Crystal; Space group; Case; Functional; Remark; Net spin moment of the cell [μB]; Largest spin moment on one atom [μB]
cubic CoLiC4O4; P-43m; B_{C} defect, 12.5% B doping; r2SCAN; -; 1; 0.502
triclinic InMnAgTe3; P1; Se_{Te} defect (next to 1 Ag, 1 In and 2 Mn), 1 out of 18; LDA; -; 0.000; 4.588
orthorhombic bismuth metasilicate; Cmc2_1; Ge_{Bi} defect, 1 out of 8; r2SCAN; -; 1; 0.182
Mg3Ga2Si3N8; P-4; Ni substituting for Ga (site 1 of 2), 1 in 4; r2SCAN; -; 3; 1.746
triclinic V2OF4; P-1; Ti_{V} defect, 1 out of 8; BEEF-vdW; -; 15; 2.493
trigonal sodium fluorotitanate (Na2TiF6); P-31m; Ti_{Na}^{0} defect, periodic cell with 27 atoms; rMS-RPBEl; -; 3; 1.055
Ge2As2Te5; P-3m1; Mo substituting for Ge, 1 in 8; r²SCAN+rVV10; doubtful: the moment doesn't fit the electron count, so bands are partly filled on this k-mesh; 3.533; 2.312
hexagonal Na3TeH; P6_3/mmc; P_{Te} defect, 1 out of 6; PBEsol; -; 0.999; 0.279